With DFT-r2SCAN, we obtain for Sr18NiTi6Ge2O36 [Fmmm] an electronic part of the relative permittivity (εel) of 4.58, a lowest zone-center optical phonon frequency of 50 1/cm, a maximum phonon frequency ω_max at Γ (with NAC) of 809 1/cm, a static birefringence Δn(0) of 1.97 and a lowest polar transverse optical phonon frequency ωTO of 106 1/cm.
Calculations on VO2F [Pbam] with r²SCAN+U yield an electronic part of the relative permittivity (εel) of 3.94, a lowest optical phonon frequency of 44 1/cm, a maximum phonon frequency ω_max at Γ (with NAC) of 1123 1/cm, a highest principal index of refraction of 2.45 and a maximum principal-axis Born charge Z* for V of 8.40 e.